We ran hybrid DFT (HSE06) on FeGaO4 [P2_1/c, monoclinic] (remark: not the ground state) and found that its max. atomic spin moment ms is 2.754 μB.